Computed values

NaCoCl3 (Cmcm), Pb on the Na site (PbNa), sublattice concentration 1/6; LDA; total spin magnetic moment of the cell 17 μ_B; highest spin moment of any atom 2.310 μ_B
FePS3, neutral P vacancy in a sheet, 30-atom cell; LDA; total spin magnetic moment of the cell 3.002 μ_B; highest spin moment of any atom 0.489 μ_B
B2NP (Cm), Zn substituting for B (site 4 of 6), 5.56% Zn; PBEsol (remark: doubtful); total spin magnetic moment of the cell 0.332 μ_B; highest spin moment of any atom 0.035 μ_B
ferroelectric orthorhombic hafnium oxide, Cu on the Hf site (CuHf), sublattice concentration 1/8; AM05; total spin magnetic moment of the cell 1 μ_B; highest spin moment of any atom 0.302 μ_B
HfSnMoS6, Ga on the Sn site (GaSn) in a sheet, sublattice concentration 1/4; PBEsol (remark: doubtful); total spin magnetic moment of the cell 1 μ_B; highest spin moment of any atom 0.884 μ_B
ordered Cd0.4Zn0.6S (Cm), neutral Zn vacancy (VZn) (site 2 of 3), 30 atoms/cell; LDA (remark: doubtful: the moment doesn't fit the electron count, so bands are partly filled on this k-mesh); total spin magnetic moment of the cell 1.589 μ_B; highest spin moment of any atom 0.163 μ_B
TiSn2S3Se3 (P3m1), Sb on the Sn site (SbSn) (site 2 of 2), sublattice concentration 1/8; HSE06 (remark: doubtful); total spin magnetic moment of the cell 0.500 μ_B; highest spin moment of any atom 0.073 μ_B
ordered Sc0.875Al0.125N (Cmmm), neutral Sc vacancy (VSc) (site 1 of 3), 32 atoms/cell; r²SCAN (remark: doubtful: the moment doesn't fit the electron count, so bands are partly filled on this k-mesh); total spin magnetic moment of the cell 1.518 μ_B; highest spin moment of any atom 0.197 μ_B
copper chromium disulfide (R3m), Al on the Cr site (AlCr), sublattice concentration 1/7; PBE; total spin magnetic moment of the cell 18 μ_B; highest spin moment of any atom 3.034 μ_B
spinel tin nitride, In on the Sn site (InSn) (4-fold site), sublattice concentration 1/12; revPBE (remark: doubtful); total spin magnetic moment of the cell 1.008 μ_B
yttrium nitride (P63/mmc), neutral Y vacancy (VY), 48 atoms/cell; r²SCAN (remark: doubtful: the moment doesn't fit the electron count, so bands are partly filled on this k-mesh); total spin magnetic moment of the cell 2.75 μ_B; highest spin moment of any atom 0.241 μ_B
Ti2N2FBr, neutral N vacancy (VN) (site 2 of 2) in a sheet, 24 atoms/cell; PBEsol (remark: doubtful); total spin magnetic moment of the cell 0.333 μ_B; highest spin moment of any atom 0.047 μ_B
α-quartz beryllium fluoride, Li on the Be site (LiBe), doped with 16.7% lithium; PBEsol; total spin magnetic moment of the cell 1 μ_B; highest spin moment of any atom 0.193 μ_B
Ga3Al5As4Sb4 (P3m1), Be on the Al site (BeAl) (site 4 of 5), doped with 20% beryllium; PBE0 (remark: doubtful); total spin magnetic moment of the cell 0.500 μ_B; highest spin moment of any atom 0.128 μ_B
YScInN3 (Imm2), Ge substituting for In, 1 in 5; r²SCAN+rVV10; total spin magnetic moment of the cell 1 μ_B; highest spin moment of any atom 0.262 μ_B
ordered Ga0.5Al0.5P (P3m1), neutral Al vacancy (VAl) (site 1 of 3), 36 atoms/cell; PBEsol (remark: doubtful); total spin magnetic moment of the cell 0.109 μ_B; highest spin moment of any atom 0.018 μ_B
SnPtS4 (P-3m1), Sb on the Pt site (SbPt), sublattice concentration 1/4; rVV10 (remark: doubtful); total spin magnetic moment of the cell 0.297 μ_B; highest spin moment of any atom 0.025 μ_B
sinoite (disilicon dinitride oxide), Ga on the Si site (GaSi), sublattice concentration 1/12; PBE+D3 (remark: doubtful: the moment doesn't fit the electron count, so bands are partly filled on this k-mesh); total spin magnetic moment of the cell 0.823 μ_B; highest spin moment of any atom 0.180 μ_B
dolomite-type BaB2TiO6, vanadium on the Ti site, sublattice concentration 1/4; PBE+U; total spin magnetic moment of the cell 1 μ_B; highest spin moment of any atom 0.973 μ_B
B1 magnesium oxide, P on the O site (PO), sublattice concentration 1/16; PBEsol; total spin magnetic moment of the cell 1 μ_B; highest spin moment of any atom 0.292 μ_B
BiSbSe3 (R3m), neutral Sb vacancy, 35-atom cell; PBE+D3(BJ) (remark: doubtful: the moment doesn't fit the electron count, so bands are partly filled on this k-mesh); total spin magnetic moment of the cell 1.192 μ_B; highest spin moment of any atom 0.058 μ_B
ordered Sn0.5Ge0.5O2 (Pnc2), neutral Ge vacancy (VGe), 24 atoms/cell; r²SCAN; total spin magnetic moment of the cell 4 μ_B; highest spin moment of any atom 0.657 μ_B
InGa3Al2N6 (P-4m2), Pb substituting for In, 1 in 4; PBEsol (remark: doubtful); total spin magnetic moment of the cell 0.111 μ_B; highest spin moment of any atom 0.013 μ_B
2H graphite (carbon), neutral vacancy (VC) (site 1 of 2), 36 atoms/cell; LDA (remark: doubtful: the moment doesn't fit the electron count, so bands are partly filled on this k-mesh); total spin magnetic moment of the cell 0.563 μ_B; highest spin moment of any atom 0.077 μ_B
barium peroxide (Pnma), F on the O site (FO) (site 2 of 2), sublattice concentration 1/16; PBE+D4; total spin magnetic moment of the cell 1 μ_B; highest spin moment of any atom 0.305 μ_B
In4Ga3AlN8 (P3m1), Zn on the In site (ZnIn) (site 2 of 4), sublattice concentration 1/12; r²SCAN (remark: doubtful); total spin magnetic moment of the cell 0.093 μ_B; highest spin moment of any atom 0.013 μ_B
BST50 (I4mm), neutral Ti vacancy (VTi), 30 atoms/cell; PBEsol (remark: doubtful: the moment doesn't fit the electron count, so bands are partly filled on this k-mesh); total spin magnetic moment of the cell 3.758 μ_B; highest spin moment of any atom 0.459 μ_B
Ba2NaAgCu2O4 (P-1), Pd on the Cu site (PdCu) (6-fold site), sublattice concentration 1/6; r²SCAN; total spin magnetic moment of the cell 1 μ_B; highest spin moment of any atom 0.513 μ_B
MgB2TiO6 (R-3), Cu substituting for Mg, 14.3% Cu; PBEsol; total spin magnetic moment of the cell 0.998 μ_B; highest spin moment of any atom 0.638 μ_B
VInB2O6 (R-3), Pb on the vanadium site (Pb_V), sublattice concentration 1/4; PBE; total spin magnetic moment of the cell 4.999 μ_B; highest spin moment of any atom 1.591 μ_B
TiSi2C3 (I-4m2), neutral Ti vacancy (VTi), 54 atoms/cell; PW91 (remark: doubtful: the moment doesn't fit the electron count, so bands are partly filled on this k-mesh); total spin magnetic moment of the cell 0.962 μ_B; highest spin moment of any atom 0.059 μ_B
magnesium aluminate (Imma), Zn on the Al site (ZnAl) (6-fold site), sublattice concentration 1/8; PBEsol; total spin magnetic moment of the cell 0.997 μ_B; highest spin moment of any atom 0.127 μ_B